Simulation summary

r²SCAN predicts that La2Pd3AuP4 (space group P-4m2, tetragonal) has a unit cell dimension a of 4.381 Å and a lattice constant c of 9.608 Å.
GGA-PBEsol gives a silicon substitutional on aluminum (6-fold site) in Ba7Al13 (space group P-3m1, trigonal) (1 out of 26) a unit cell dimension a of 5.942 Å, a lattice constant c of 16.92 Å, an avg. dopant–NN distance (6 neighbors) of 3.019 Å and a lattice volume change on a per-atom basis of -0.485 %.
r²SCAN gives a germanium substitutional on arsenic in Na3AsSe3 (space group R3c, rhombohedral) (1 out of 4) a unit cell dimension a of 11.92 Å, a lattice constant c of 8.571 Å, an avg. dopant–NN distance (3 neighbors) of 2.385 Å and a lattice volume change on a per-atom basis of 0.448 %.
r²SCAN predicts that hcp Ca has a unit cell dimension a of 3.933 Å, a lattice constant c of 6.487 Å, a mass per unit volume of 1.532 g/cm³, a mean distance to the closest neighbouring atom of 3.933 Å and a shortest nearest-neighbor distance of 3.933 Å. Experiment gives Ca (P63/mmc) a = 3.988, c = 6.533 Å (hcp). Experiment gives Ca (Fm-3m) a density of 1.54 g/cm³ (given as relative density).